compound; space group; system; theory; result
Sc4Pd2NiZn; R-3m; (11-20) surface, 4.6 Å film; optPBE-vdW; calculated band gap 0.00 eV
In4GaNAs4; I-4; (100) facet, 4.5 Å thick; r²SCAN; "mean distance to the nearest neighbour 2.459 Å; distance between the film's outermost nuclei 3.700 Å; shortest distance between two atoms 2.213 Å"
Ca-Mg-Cu compound CaMg2Cu2; I4/mmm; -; mBEEF; density of states within about 0.4 eV of the Fermi level 0.438 states/eV per atom
Cu2Sb2Se5; -; neutral Se-on-Cu antisite in a sheet, 36-atom cell; r²SCAN; "height between the outermost atoms 6.829 Å; mean outward shift of the defect site's first shell of neighbours 0.119 Å; largest shift of a host atom 0.893 Å"